Computed values

With PBEsol, we obtain for Ga₇P₄As₃ (No. 8) (lattice fixed to that of In₇P₄As₃) a calculated E_gap of 0.00 eV. With PBE, we obtain for the nickel tin selenide NiSnSe (No. 198) ((111) in-plane biaxial strain of -2%) a calculated E_gap of 0.00 eV. Calculations on CuSe (P63mc) with PBE+D3 yield a calculated E_gap of 0.00 eV. With PBE, we obtain for SnSi₅C₄Ge₂ (No. 156) ([11̄00] axis strained uniaxially by -1%) a calculated E_gap of 0.00 eV.